Simulation summary

monoclinic Ti4Au3Sn2 (C2/m, #12) was studied in r²SCAN, where its 3d orbital population per Ti atom (occupied states) equals 3.0, its occupied Ti 3d band center relative to the Fermi level equals -1.86 eV, its 5d orbital population per Au atom (occupied states) equals 9.6, its occupied Au 5d band center relative to the Fermi level equals -5.49 eV, its 5s orbital population per Sn atom (occupied states) equals 1.5 and its occupied Sn 5s band center relative to the Fermi level equals -8.35 eV.

triclinic CaCoP2O7 (P-1, #2) was studied in r²SCAN+U, where its electric field gradient V_zz at Ca equals 3.52 ×10²¹ V/m², its Ca-site field-gradient asymmetry parameter equals 0.34, its magnitude of the Ca quadrupole coupling constant equals 3.47 MHz, its position of the highest-frequency peak in the calcium NQR spectrum equals 0.736 MHz, its electric field gradient V_zz at Co equals 8.85 ×10²¹ V/m² and its Co-site field-gradient asymmetry parameter equals 0.51.

CaGa2SnO6 (R3) was studied in r²SCAN, where its average QTAIM atomic volume of Ca equals 11.2 Å3, its average QTAIM atomic volume of Ga equals 7.3 Å3, its average QTAIM atomic volume of Sn equals 10.5 Å3 and its average QTAIM atomic volume of O equals 12.6 Å3.

cubic Hf2MoIr (Fm-3m, #225) was studied in r²SCAN, where its interband ε_2 at 3 eV equals 23 and its interband ε_2 at 5 eV equals 10.